{"compound": "4H-SiC", "space_group": "P6₃mc", "system": "Sn atom occupying a C lattice site, 4H structure, h site of the C sublattice, charge-neutral defect", "method": "PBEsol (partly with r2SCAN force constants) + T-matrix", "remark": "not checked against measurements; from a small supercell, whose images affect the defect strongly", "resonant frequency of phonon–defect scattering [THz]": 3.6}